ZrTaAlC (P-3m1)
functional: PBEsol
calculated band gap: 0.00 eV

LaIr5Al2 (I4/mmm)
functional: HSE06
calculated band gap: 0.00 eV

MnGaSi (I4/mmm), +2% biaxial strain in the (001) plane, other dimensions held
functional: HSE06
calculated band gap: 0.00 eV

CdS (cadmium monosulfide) (P63mc), external pressure of 6 GPa
functional: PBE0
calculated band gap: 3.04 eV
lab value: CdS (hexagonal (greenockite)) at ambient pressure: band gap 2.42 eV (direct)

SrOs2O6 (P-31m)
functional: SOGGA11
remark: doubtful: so small a gap may close between the k-points
calculated band gap: 0.04 eV

LaSF (P63/mmc)
functional: HSE06
calculated band gap: 2.88 eV
lab value: LaSF (tetragonal, PbFCl type, P4/nmm): optical gap 3.0 eV (diffuse reflectance)

Si2N2O (Cmc21), +0.8% biaxial strain in the (100) plane
functional: WC
calculated band gap: 5.11 eV

InAl3N2As2 (P3m1), on the lattice of GaAl3N2As2
functional: HISS
calculated band gap: 0.00 eV

monoclinic scandium sesquioxide, uniaxial [001] strain of -1.5%
functional: r2SCAN
calculated band gap: 4.09 eV
lab value: unstrained Sc2O3 (Ia-3): band gap 6.0 eV (approximate)

Li2LaGaO4 (I-42m)
functional: GAM
calculated band gap: 3.41 eV

MgCdTe2 (R3m)
functional: HSE06
calculated band gap: 2.16 eV

Ba2PbSnSe3S (Pm)
functional: HSE06
calculated band gap: 1.97 eV